Simulation summary

At the r2SCAN level, Sc₄NiRu₂Zn (R3̄m) shows a width of the hyperbolic frequency range of 0.00 eV and a mean imaginary part of the interband dielectric function from 800 to 2500 nm of 43.

According to r2SCAN, Pd₆PtCu (P4/mmm) has a width of the hyperbolic frequency range of 0.00 eV and a mean imaginary part of the interband dielectric function from 800 to 2500 nm of 62.

At the r2SCAN level, NiIr (P4/mmm) shows a width of the hyperbolic frequency range of 0.00 eV and a mean imaginary part of the interband dielectric function from 800 to 2500 nm of 104.

According to r2SCAN, Ba₂Pd₄Sn₃Sb (P4̄m2) has a width of the hyperbolic frequency range of 0.00 eV and a mean imaginary part of the interband dielectric function from 800 to 2500 nm of 36.

At the r2SCAN level, Hf₂AuZn (P4/mmm) shows a width of the hyperbolic frequency range of 0.00 eV and a mean imaginary part of the interband dielectric function from 800 to 2500 nm of 30.

According to r2SCAN, La2FeRu3 (R-3m) has a width of the hyperbolic frequency range of 0.00 eV and a mean imaginary part of the interband dielectric function from 800 to 2500 nm of 61.

At the r2SCAN level, TbNiGa₂ (Cmcm) shows a width of the hyperbolic frequency range of 0.00 eV and a mean imaginary part of the interband dielectric function from 800 to 2500 nm of 28.

At the r2SCAN level, Co₄Ni (I4/m) shows a width of the hyperbolic frequency range of 0.00 eV and a mean imaginary part of the interband dielectric function from 800 to 2500 nm of 38.

At the r2SCAN level, LiAg (I4₁/amd) shows a width of the hyperbolic frequency range of 0.00 eV and a mean imaginary part of the interband dielectric function from 800 to 2500 nm of 30.

At the r2SCAN level, Sr₃Zn₄Ga₂ (C2/m) shows a width of the hyperbolic frequency range of 0.00 eV and a mean imaginary part of the interband dielectric function from 800 to 2500 nm of 39.

According to r2SCAN, Sc2MgAu (P4/mmm) has a width of the hyperbolic frequency range of 0.08 eV and a mean imaginary part of the interband dielectric function from 800 to 2500 nm of 38.

At the r2SCAN level, Sr₃Cu₄Zn₄ (Immm) shows a width of the hyperbolic frequency range of 0.00 eV and a mean imaginary part of the interband dielectric function from 800 to 2500 nm of 35.